First-principles data

- Sn2VI6 (space group C2/m): r²SCAN+U+rVV10 in-plane electron effective mass 0.88 m_e, electron effective mass for density of states calculations 1.1 m_e, effective density of states in the conduction band at 300 K 2.7e+19 cm^-3, ΔE to next CB (same spin) 0.08 eV, energy distance to the bottom of the conduction band of opposite spin 0.02 eV, m_h 0.94 m_e
- VSn₂BaF₈ (space group P1̄): r²SCAN+U electron band mass 0.79 m_e
- La₂S₃ (lanthanum sulfide) (space group C2/m): r²SCAN+rVV10 splitting of the top two valence bands 0.07 eV
- Hf2NbRu5B2 (space group P4/mbm): DFT-r2SCAN occupation n_2p per B atom 2.4, normalized first moment of the occupied B 2p projected density of states about E_F -4.13 eV
- PdZr₂ (space group I4/mcm): DFT-r2SCAN 4d-projected local density of states at the Fermi level per eV per zirconium atom 1.17, 4d-projected local density of states at the Fermi level per eV per palladium atom 0.16
- MgHfB4 (space group Immm): DFT-r2SCAN wavelength of the dip in reflectivity 540 nm, dip reflectivity R_dip 41 %
- ZnCo₂Fe (space group P4/mmm): DFT-r2SCAN worst-axis ρ_0λ 13.7 ×10⁻¹⁶ Ω m², spin polarization of the current 79 %
- PtPdB (space group Pmn2₁): DFT-r2SCAN V/N 13 Å3/atom
- Ga₄Au₃Cu₄ (space group P1): DFT-r2SCAN formation energy from the elements 0.0 eV/atom
- C₂₆H₃₁NO₄ (space group P1): r²SCAN+rVV10 V_zz at the N nucleus -10.7 ×10²¹ V/m², EFG asymmetry parameter η at the N site 0.02, absolute value of the nuclear quadrupole coupling constant of nitrogen 5.29 MHz, N NQR frequency ν_NQR (highest line) 3.99 MHz
- Ga₆IrMg₂ (space group P3̄m1): DFT-r2SCAN formation energy from the elements -0.2 eV/atom
- Sc5RuAu4 (space group P4/mmm): DFT-r2SCAN hyperbolic window width 0.00 eV, avg. Im ε_inter for λ from 800 to 2500 nm 19
- Zn₂Ag₄Li₃ (space group P3̄m1): DFT-r2SCAN volume-specific absorption cross-section σ_abs/V of a small sphere in H₂O (400–700 nm) 19 μm²/μm³, volume-specific absorption cross-section σ_abs/V of a small sphere in H₂O (700–1350 nm) 1.1 μm²/μm³
- Bi₂Ca₄O₉ (space group P3̄c1): DFT-r2SCAN modulus of rigidity 50.4 GPa, modulus of elasticity 131 GPa, lateral contraction ratio ν 0.30, mass density 5.53 g/cm³, modulus of hydrostatic compression 109 GPa, universal anisotropy index A^U 0.11
- ZnCu₆MgSr₂ (space group C2/m): DFT-r2SCAN density of states at the Fermi energy 0.42 per eV per atom
- Y6Pd2Si (space group P-62m): DFT-r2SCAN formation energy from the elements -0.6 eV/atom